Calculated properties

Compound; System; Method; Remark; Mean Born effective charge of Zn along a [e]; Mean Born effective charge of Zn along b [e]; Mean Born effective charge of Zn along c [e]; Mean Born effective charge of Ti along a [e]; Mean Born effective charge of Ti along b [e]; Mean Born effective charge of Ti along c [e]
rutile-structured TiO2 with 2 zinc substituted for titanium and 2 missing oxygen atoms per 8 formula units; lowest arrangement found, stress-free, space group P1, the ideal rutile cell's axes a ≤ b; PBEsol on r²SCAN+rVV10 geometries; "not checked against measurements; the rutile cell is probably only metastable"; 1.93; 1.98; 2.67; 5.50; 5.46; 5.81